Al₃Fe₅ [#65] by HSE06 -> DOS within ~0.4 eV of E_F 0.337 states/eV per atom, degree of spin polarisation around E_F -28.50 %, maximum atom-resolved spin moment 2.916 Bohr magnetons
CoGa₃Zr₈ [#89] by LDA -> DOS within ~0.4 eV of E_F 1.272 states/eV per atom
In₃La₉N₂ [#164], S at the N position, on 1 of 4 sublattice sites by MS-B86bl -> DOS within ~0.4 eV of E_F 0.867 states/eV per atom
Cu₁₃Pd₃ [#38], neutral Pd-on-Cu antisite defect (site 6 of 7), 32-atom simulation cell by r2SCAN+D3(BJ) -> DOS within ~0.4 eV of E_F 0.305 states/eV per atom
W₂MoV₈Hf [#156] by LDA -> DOS within ~0.4 eV of E_F 0.807 states/eV per atom
C15 Co₂Zr [#227], neutral vacancy on the Co sublattice, 24-atom simulation cell by r²SCAN -> DOS within ~0.4 eV of E_F 1.224 states/eV per atom
In₄Rh₂Sc₃ [#174], Cd at the In position (12-fold site), on 1 of 12 sublattice sites by PBEsol -> DOS within ~0.4 eV of E_F 0.554 states/eV per atom
RuLiO₃ [#62] by PBEsol -> DOS within ~0.4 eV of E_F 0.649 states/eV per atom, G_VRH 93.71 GPa, isotropic Young's modulus in the Voigt–Reuss–Hill (VRH) scheme 231.4 GPa, ν_H 0.234, aggregate compressional wave velocity V_P 6.975 km s⁻¹, speed of sound (shear waves, polycrystal) 4.107 km s⁻¹